A (001)-oriented surface of Co1 Fe6 Ge1 (P4/mmm) was studied in DFT-r2SCAN, where its surface formation energy equals 1.96 J/m².
27R-SiC (R3m) was studied in DFT-r2SCAN, where its bulk elastic modulus equals 228 GPa. Measurements on SiC (β, F-43m) find a bulk modulus of 220 GPa.
Bi3InS6 (R3m) was studied in perturbation theory (r²SCAN), where its electronic relative permittivity ε_el provided to AMSET equals 10.5.
Ag1 La3 S7 Si1 (P6₃) was studied in at 0 K, r²SCAN, where its largest linear electro-optic coefficient at constant strain equals 0.82 pm/V, its maximum clamped n³r/ε (ε along the applied field) equals 0.86 pm/V and its maximum clamped electro-optic figure of merit n³r equals 13.4 pm/V.
Within DFT-r2SCAN, a (110)-oriented surface of Cu4 Hf3 Si4 (Immm) is found to have an E_vac − E_F of 4.70 eV.
Within DFT-r2SCAN, Mn1 O3 Zr1 (R3̄) is found to have a bulk elastic modulus of 157 GPa.
Within r²SCAN+rVV10, a (101̄2)-oriented surface of aluminum antimonide (P6₃/mmc) is found to have a surface formation energy of 0.48 J/m².
half-Heusler CoMnTe was studied in G0W0@PBEsol, where its excited-electron lifetime at 2 eV from one-shot GW on top of PBEsol equals 4.3 fs, its electron IMFP at 2 eV from PBEsol-based G0W0 equals 1.3 nm, its electron IMFP at 5 eV from PBEsol-based G0W0 equals 0.8 nm, its G0W0/PBEsol hot-hole lifetime at 2 eV equals 2.9 fs, its hole inelastic mean free path at 2 eV (G0W0 on top of PBEsol) equals 0.6 nm and its IMFP of majority-spin electrons relative to minority-spin electrons at 2 eV (single-shot GW, PBEsol orbitals) equals 7.3.
Within r²SCAN+U, cuprous chromite (R3̄m) is found to have a MFP above which phonons contribute half of κ_L at 300 K from the Boltzmann transport equation with r²SCAN+U of 109.0 nm and a relative weight of four-phonon processes in the scattering of heat-conducting phonons at 300 K (r2SCAN+U Boltzmann transport) of 17.0 %.
Within DFT-r2SCAN, stronadelphite (strontium fluorapatite) is found to have a bulk elastic modulus of 83 GPa.
Within DFT-r2SCAN, Tb3GaTe2 (Immm) (remark: 4f moments left out) is found to have a total magnetic moment per atom of 0.00 Bohr magnetons per atom.
A (100)-oriented surface of A15 Mo₃Ga (Pm3̄n) was studied in DFT-r2SCAN, where its E_vac − E_F equals 4.33 eV.
Within DFT-r2SCAN, Ir3 Si1 (I4/mcm) is found to have a density of 18.31 g cm⁻³, a decomposition energy (negative if stable) of 29 meV atom⁻¹, an atomisation energy per atom of 6.91 eV atom⁻¹ and a total DOS at the Fermi energy of 0.58 per eV per atom. Experiment gives Ir3 Si1 (I4/mcm) a density of 18.511 g/cm³ (X-ray).
Within r²SCAN0, Ga4 O9 Sr3 (Cmm2) is found to have a ΔH_f of -2.57 eV atom⁻¹.
O8 P2 Sn1 Sr1 (C2/c) was studied in DFT-HSE06, where its calculated minimum direct band gap equals 6.04 eV and its calculated band-gap energy (incl. SOC) equals 5.83 eV. Measurements on O8 P2 Sn1 Sr1 (phase not stated) find an optical gap of 3.76 eV (UV absorption edge, UV-Vis absorption).
F6 In2 Mn1 (P1̄) was studied in r²SCANh, where its ΔH_f equals -2.69 eV atom⁻¹.
P4ON6 (Pnnm) was studied in DFT-r2SCAN, where its atomic volume equals 13.0 Å3/atom.
Cu2 Hg1 S1 Se3 Si1 (Cm) was studied in DFT-r2SCAN, where its ε_∞ (r2SCAN) equals 10.32.
Pd1 Ti2 W1 (P4/mmm) was studied in DFT-r2SCAN, where its shear modulus G equals 64 GPa and its tensile modulus equals 171 GPa.
Within r²SCAN+rVV10, harmonic, Ba3 O9 Te2 (P6₃/mmc) (element: O) is found to have a r2SCAN wavenumber of the lowest Γ-point optical phonon (negative when imaginary) of 54 cm^-1, a highest q = 0 phonon frequency from the analytic part of the r2SCAN dynamical matrix of 771 cm^-1, a DFT (r2SCAN) frequency of the lowest-lying period-doubling lattice mode (imaginary taken as negative) of 26 cm^-1, a r2SCAN most negative phonon frequency (0 if no imaginary modes) of 0 cm^-1, a maximum phonon frequency (r2SCAN) of 771 cm^-1 and a r²SCAN mean phonon frequency of 326 cm^-1.
Tl5Cd2Te5 (C2/m) was studied in r²SCAN+rVV10, where its ΔH_f equals -0.35 eV atom⁻¹.
Within r²SCAN+rVV10, HgCdTeSe (R3m) is found to have a ΔH_f of -0.40 eV atom⁻¹.
Within r²SCAN+rVV10, In1 S2 Sb1 (R3̄m) is found to have a total magnetic moment per atom of 0.00 Bohr magnetons per atom.
LiMg6Ga (Amm2) was studied in Meep, on r²SCAN, where its wire-grid PER at 365 nm equals 22.6 dB and its optical transmission through the wire-grid polarizer (WGP) at 365 nm equals 82 %.